Computed values

Compound; Symmetry; System; Theory; Remark; True (Cauchy) shear stress when sheared by 30.6% [GPa]; True (Cauchy) shear stress when sheared by 31.5% [GPa]
AlRu; Pm-3m, cubic; in shear on (001) along [100], other stresses relaxed; GGA-PBEsol; past the first instability in r2SCAN; 23.1; 22.1